compound & space group & functional & result \\
\hline
TlPuSn2Br8 & P2/m & r2SCAN+rVV10 & absolute local spin moment on Pu including SOC 4.65 μ_B; total spin magnetic moment with spin-orbit coupling 4.86 μB per formula unit \\
CaLaBi6 & P4/mmm & r2SCAN+rVV10 & ε1 at 633 nm -19; optical dielectric constant (imaginary part, 633 nm) 23 \\
orthorhombic RbSeF5 & Pnma, orthorhombic & r²SCAN & r2SCAN band gap without spin-orbit coupling 5.17 eV \\
triclinic SnP2O7 & P-1, triclinic & r²SCAN & rigidity modulus 30.6 GPa; modulus of elasticity in tension 74.5 GPa; Poisson ratio (ν) 0.22; mass density 3.58 g/cm^3; bulk modulus of elasticity 41.9 GPa; AU 3.4 \\